Be2ZnSe3 (R3m)
functional: r2SCAN+rVV10
compression modulus: 75 GPa

GaMgSiAs3 (C2221)
functional: r2SCAN+rVV10
atomic volume: 23.0 Å3/atom